Calculated properties

crystal & method & conduction band offset (InAs$_{0.9375}$P$_{0.0625}$ relative to InAs$_{0.625}$P$_{0.375}$) [eV] & valence band offset (InAs$_{0.625}$P$_{0.375}$ relative to InAs$_{0.9375}$P$_{0.0625}$) [eV] & calculated band gap E$_{g}$ of InAs$_{0.625}$P$_{0.375}$ [eV] & calculated band gap E$_{g}$ of InAs$_{0.9375}$P$_{0.0625}$ [eV] \\
\hline
InAsP (37.5% P)–InAsP (6.25% P) heterointerface (substrate: InAs$_{0.9375}$P$_{0.0625}$(110)) & HSE06 + SOC & -0.0929 & -0.0905 & 0.540 & 0.357 \\